PtAl16Ti7O40 in Fmm2, no. 42; r2SCAN; net magnetic moment μ 0.0 Bohr magnetons per atom
Cs8Hg7RhH8F48 in Cm, no. 8; r2SCAN (remark: the magnetic order is undecided); net magnetic moment μ 0.0 Bohr magnetons per atom
Chevrel-phase Mo3Te4; r2SCAN+rVV10; net magnetic moment μ 0.0 Bohr magnetons per atom
Cu8Si in I4/mmm, no. 139; revTPSS; net magnetic moment μ 0.0 Bohr magnetons per atom